amorphous InGaZnO4 of low density (5.24 g/cm³), O atom (bonded to 1 In and 3 Zn at 1.88 to 2.17 Å), defect-free, quenched sample 1
functional: DFT-r2SCAN
remark: such values missed their lab check; a learned potential made the glass
¹⁷O quadrupolar coupling constant C_Q: 1.40 MHz
EFG tensor asymmetry: 0.24

a-InGaZnO (In:Ga:Zn = 1:1:4), O atom (bonded to 2 Ga and 2 Zn; 2.80 Å from the defect) at an O vacancy (charge 0; the missing O was bonded to 2 Ga and 1 Zn; nearest metals Ga at 1.4 Å, Ga at 1.6 Å, Zn at 1.7 Å, Ga at 3.1 Å and Ga at 3.5 Å)
functional: HSE06 on r2SCAN geometries
remark: such values missed their lab check; a learned potential made the glass
¹⁷O quadrupolar coupling constant C_Q: 4.20 MHz

amorphous In-Zn-O with In:Zn = 1:5, O atom (bonded to 1 In and 3 Zn; 2.79 Å from the defect) at an O vacancy holding one H (charge +1; as H on metal; the missing O was bonded to 1 In and 3 Zn; nearest metals Zn at 1.9 Å, Zn at 2.0 Å, In at 2.4 Å, Zn at 2.8 Å and Zn at 3.1 Å)
functional: LAK on r2SCAN geometries
remark: such values missed their lab check; a learned potential made the glass
¹⁷O quadrupolar coupling constant C_Q: 2.90 MHz

amorphous In-Zn-O with In:Zn = 1:1, O atom (bonded to 2 In and 1 Zn; to 2 In and 2 Zn without the defect; 3.33 Å from the defect) at an O vacancy (charge +2; the missing O was bonded to 1 In and 3 Zn; nearest metals Zn at 2.3 Å, Zn at 2.3 Å, Zn at 2.5 Å, In at 2.5 Å and Zn at 3.0 Å)
functional: HSE06 on r2SCAN geometries
remark: such values missed their lab check; a learned potential made the glass
¹⁷O quadrupolar coupling constant C_Q: 3.45 MHz

a-InGaZnO (In:Ga:Zn = 2:1:2), O atom (bonded to 2 In and 2 Ga; 2.72 Å from the defect) at an O vacancy holding one H (charge -1; as H on metal; the missing O was bonded to 1 In, 1 Ga and 2 Zn; nearest metals Ga at 1.5 Å, In at 1.9 Å, Zn at 2.2 Å, In at 3.0 Å and In at 3.6 Å)
functional: HSE06 on r2SCAN geometries
remark: such values missed their lab check; a learned potential made the glass; metals trap two of the electrons, and in HSE06 such forms are almost never as stable as charge +1
¹⁷O quadrupolar coupling constant C_Q: -2.76 MHz

amorphous In-Ga-Zn oxide (In:Ga:Zn = 4:1:1), O atom (bonded to 2 In, 1 Ga and 1 Zn; 3.90 Å from the defect) at interstitial H (charge -1; as H on metal; nearest metals In at 1.8 Å, In at 2.5 Å, In at 2.9 Å, Zn at 3.3 Å and Zn at 3.5 Å)
functional: DFT-r2SCAN
remark: such values missed their lab check; a learned potential made the glass; usually not the lowest form at this charge; includes a lasting rearrangement of the glass
¹⁷O quadrupolar coupling constant C_Q: -2.03 MHz
EFG tensor asymmetry: 0.54

amorphous In-Ga oxide (In:Ga = 3:1), O atom (bonded to 2 In and 1 Ga; to 3 In and 1 Ga without the defect; 1.94 Å from the defect) at an O vacancy (charge +2; the missing O was bonded to 4 In; nearest metals In at 2.0 Å, In at 2.2 Å, In at 2.3 Å, In at 3.0 Å and Ga at 3.2 Å)
functional: DFT-r2SCAN
remark: such values missed their lab check; a learned potential made the glass
¹⁷O quadrupolar coupling constant C_Q: 3.63 MHz
EFG tensor asymmetry: 0.48

amorphous Ga-Zn-O with Ga:Zn = 1:1, O atom (bonded to 1 Ga and 2 Zn; 3.83 Å from the defect) at interstitial H (charge +1; as a hydroxyl; nearest metals Ga at 2.4 Å, Ga at 2.6 Å, Zn at 2.6 Å, Zn at 2.6 Å and Zn at 2.6 Å)
functional: DFT-r2SCAN
remark: such values missed their lab check; a learned potential made the glass; includes a lasting rearrangement of the glass; the sign means little, as η is near 1
¹⁷O quadrupolar coupling constant C_Q: 4.72 MHz
EFG tensor asymmetry: 0.90